Computed values

Q: What does r2SCAN ΔSCF on r2SCAN+rVV10 geometries give for a surface Cu atom (bonded to H and 11 Cu; 1.0 Å below the adsorbate-free surface's top heavy atom) beside the adsorbed product of the step N2H4 → NHNH2* + H* (N2H4 dissociates at a bond to H) on bare (110)-oriented copper surface (θ = 0.93 nm⁻²) (remark: the product may have lower forms)?
A: The core-level Cu 2p3/2 binding energy (from the Fermi level, calibrated to one measured line) is 932.72 eV, the core-level Cu 2p3/2 binding-energy shift (relative to the substrate's own line) is -0.08 eV, the initial-state part of the Cu 2p3/2 shift (relative to the substrate's own line) is -0.12 eV and the final-state (screening) part of the Cu 2p3/2 shift (relative to the substrate's own line) is 0.04 eV.